First-principles data

Calculations on rhombohedral BaPdZn2 (space group R-3m) with r²SCAN+SOC yield an E_f of -0.46 eV per atom. Experimentally, ZrS2 (C6 (CdI2 type), P-3m1) has a density of 3.87 g/cm³ (298 K). Calculations on rhombohedral ZrS2 (space group R-3m) with r²SCAN+D3(BJ) yield a cell length a of 3.673 Å, a lattice constant c of 35.39 Å, a crystal density of 3.744 g/cm^3, a ⟨dNN⟩ of 2.563 Å, a min. Zr–1NN distance of 2.563 Å and a distance from zirconium to the furthest atom in its first coordination sphere of 2.563 Å. With PET-OMat-S (machine-learned potential), we obtain for orthorhombic ordered Ga0.5Al0.5N (space group Pmn21) ((001)-plane biaxial strain: -4.5%, cell clamped out of plane) a strain energy of 73.07 meV/atom and an average of the two in-plane principal stresses (tension taken as positive) of -25.58 GPa. Calculations on monoclinic LuScHf2Ge8 (space group Cm) with DFT (PBEsol) yield an incompressibility of 103 GPa. With r²SCAN-L, we obtain for trigonal SrLaAu2P2 (space group P-3m1) (ε_[11-20] = -3.6%, uniaxial) a density of electronic states g(E) within roughly 0.2 eV on either side of the Fermi level of 0.353 states/eV per atom. Calculations on CaLaAsTe (space group R3m) with HSE06 hybrid DFT yield a calculated smallest valence-to-conduction band gap at the same k-point of 1.996 eV. With DFT (PBEsol), we obtain for Hg3BeSeTe3 (space group Pmm2) an atomic volume of 29.5 Å³/atom. With BEEF-vdW, we obtain for SrAuAs (space group P-6m2) (on the lattice of SrAuP) a calculated band gap Eg of 0.00 eV. Calculations on rhombohedral In3Te4 (space group R-3m) (ε_[1-100] = -0.75%, uniaxial) with rev-vdW-DF2 yield a density of electronic states g(E) within roughly 0.2 eV on either side of the Fermi level of 0.223 states/eV per atom. Calculations on tetragonal ordered Zn2Sn0.5Si0.5O4 (space group I-4) with PBEsol+D3(BJ) (remark: doubtful: it includes the strain energy of another functional's geometry) yield an E_f of -1.72 eV per atom. With BEEF-vdW, we obtain for hexagonal KLaSe2 (space group P63/mmc) a lowest optical-branch frequency at the BZ center (negative for an imaginary mode) of 41.63 1/cm. With r2SCAN meta-GGA, we obtain for tetragonal TiNbAu (space group P4/nmm) (ε_[100] = +2.4%, uniaxial) a lowest optical-branch frequency at the BZ center (negative for an imaginary mode) of 81.17 1/cm. Calculations on SnSiP2 (space group I-42d) with PET-OMAD-S (machine-learned potential) (remark: doubtful: the cell is unstable against strain in DFT) yield an elastic modulus C11 of 106.4 GPa, an elastic modulus C12 of 66.66 GPa, an elastic modulus C13 of 37.30 GPa, an elastic modulus C33 of 31.64 GPa and an elastic modulus C44 of 17.77 GPa. Calculations on rhombohedral ordered Cs1.5Li1.5P (space group R-3m) with HSE06 hybrid DFT yield an atomic volume of 32.1 Å³/atom. Calculations on cubic BaSrLuBiO6 (space group F-43m) with HSE06 hybrid DFT yield a calculated band gap Eg of 3.72 eV. Calculations on LiNbIrGa (space group F-43m) with r2SCAN meta-GGA yield an average lattice thermal conductivity at room temperature of 20.17 W m⁻¹ K⁻¹ and an isotopically pure lattice thermal conductivity κ_pure at room temperature, averaged over x, y and z of 20.81 W m⁻¹ K⁻¹. In experiments on unstrained BaTiO3 (P4mm), the electronic permittivity is 5.76 (approximate, square of visible refractive index 2.4). In experiments on unstrained BaTiO3 (orthorhombic, Amm2), the refractive index is 2.395 (at 589 nm, least principal value). With r2SCAN meta-GGA, we obtain for BaTiO3 (space group Amm2) (+0.75% shear strain between [001] and [010]) a lowest optical-branch frequency at the BZ center (negative for an imaginary mode) of -70.76 1/cm, a direction-averaged optical dielectric constant of 5.295 and a directionally averaged long-wavelength refractive index of 2.301. Calculations on 2H-TaTe2 with r²SCAN+rVV10 yield an E_f of -0.39 eV per atom. With PBEsol+DMFT, we obtain for monoclinic MgMn3STe3 (space group C2) a maximum dynamically screened moment of a d shell in the paramagnetic state of 4.791 μB and a highest instantaneous on-site magnetic moment of the d electrons of 4.813 μB. With DFT (PBEsol), we obtain for Rh2Ni4In2BC (space group I4/mmm) an atomic volume of 12.2 Å³/atom. Calculations on trigonal ordered Hf0.5Ti1.5SnC3 (space group P3m1) with PET-MAD-S 1.6+D3(BJ) (machine-learned potential) yield a VRH shear modulus G of 62.64 GPa, a polycrystalline Young's modulus (Hill) of 166.0 GPa, an elastic modulus C11 of 259.5 GPa, an elastic modulus C12 of 126.3 GPa, an elastic modulus C13 of 103.5 GPa and an elastic modulus C33 of 243.7 GPa. With r2SCAN meta-GGA, we obtain for tetragonal TaVPd2 (space group P4mm) a density of electronic states g(E) within roughly 0.4 eV on either side of the Fermi level of 0.809 states/eV per atom, a highest Γ-point phonon frequency of the simulation cell of 262.4 1/cm and a mixing energy relative to TaPd and VPd in the P4/nmm structure of 10.95 meV/atom. Calculations on La2Si (space group Cmcm) with DFT (PBEsol) yield an atomic volume of 29.0 Å³/atom. With r2SCAN meta-GGA, we obtain for tetragonal Cu2IrZn (space group P4/mmm) (remark: without LO-TO splitting) a highest optical phonon frequency at Γ of 239 1/cm. With DFT (PBEsol), we obtain for monoclinic CaIn2Ge2 (space group C2/m) an atomic volume of 24.4 Å³/atom. Calculations on tetragonal Hf3Ru2Cu (space group P4/mmm) with SOGGA yield an atomic volume of 16.3 Å³/atom. Calculations on B4Se4Cl3F (space group Amm2) with r²SCAN+D3(BJ) yield an effective mass of electrons of 0.66 m_e. With DFT (PBEsol), we obtain for BaP (space group C2/m) an E_f of -1.03 eV per atom. Calculations on orthorhombic Cs2SnBr2Cl2I2 (space group Fmmm) with r2SCAN meta-GGA yield a direction-averaged optical dielectric constant of 3.300 and a directionally averaged long-wavelength refractive index of 1.817. With r²SCAN+rVV10, we obtain for tetragonal Sc2VZn (space group P4/mmm) (remark: not the ground state; doubtful) an E_f of 0.00 eV per atom. With DFT (PBEsol), we obtain for triclinic InGa5P4As2 (space group P1) (remark: without LO-TO splitting) a highest optical phonon frequency at Γ of 373 1/cm. Calculations on cubic ordered ZnTe0.25Se0.75 (space group P-43m) with r²SCAN+D3(BJ)-ATM yield an atomic volume of 23.8 Å³/atom.